Calculated properties

With PBEsol, we obtain for InAl$_5$Rh$_2$Y$_6$Ge$_4$ [Amm2] a ΔH$_f$ of -0.9 eV per atom.